With r²SCAN, we obtain for rock salt NdSe a mean density of states in a window of roughly ±0.2 eV centred on EF of 1.714 states/eV per atom, a mean Fermi speed of 1.541 10⁵ m/s, a spin polarization P close to the Fermi level of 83.20 %, an arithmetic mean of the Voigt and Reuss shear moduli of 29.90 GPa, an isotropic Young's modulus in the Voigt–Reuss–Hill (VRH) scheme of 81.39 GPa and a single-crystal elastic constant C11 of 172.9 GPa.
With r²SCAN, we obtain for Mn3Ru3In2C2 (space group No. 115) a mean density of states in a window of roughly ±0.2 eV centred on EF of 0.743 states/eV per atom, a spin polarization P close to the Fermi level of -0.84 % and a highest spin magnetic moment among all atomic sites of 3.129 μ_B.
Calculations on AgCrSeTe (space group No. 160) ((0001) plane strained biaxially by +1.5%) with optB88-vdW yield a mean density of states in a window of roughly ±0.2 eV centred on EF of 0.480 states/eV per atom, a mean Fermi speed of 3.305 10⁵ m/s, a spin polarization P close to the Fermi level of 99.35 %, a highest spin magnetic moment among all atomic sites of 3.188 μ_B, a strain energy Es of 2.472 meV per atom and an average in-plane stress (tensile positive) of 0.958 GPa.
With PBE, we obtain for VPtS4 (space group No. 10) (under 6 GPa) a mean density of states in a window of roughly ±0.2 eV centred on EF of 0.425 states/eV per atom, a spin polarization P close to the Fermi level of 70.53 % and a highest spin magnetic moment among all atomic sites of 1.091 μ_B.
With r²SCAN, we obtain for TaGe (space group F-43m) a mean density of states in a window of roughly ±0.2 eV centred on EF of 0.685 states/eV per atom and a mean Fermi speed of 4.367 10⁵ m/s.
Calculations on Ti2HfCN2 (space group No. 156) ((0001) plane strained biaxially by +2.4%) with RPBE yield a mean density of states in a window of roughly ±0.2 eV centred on EF of 0.365 states/eV per atom, a strain energy Es of 18.61 meV per atom and an average in-plane stress (tensile positive) of 11.28 GPa.
Calculations on CaRu2PAs (space group No. 107) with PW91 yield a mean density of states in a window of roughly ±0.2 eV centred on EF of 0.293 states/eV per atom.
With PBE+D3, we obtain for SbAgSn2Al2 (space group No. 187) (remark: doubtful) a mean density of states in a window of roughly ±0.2 eV centred on EF of 0.341 states/eV per atom.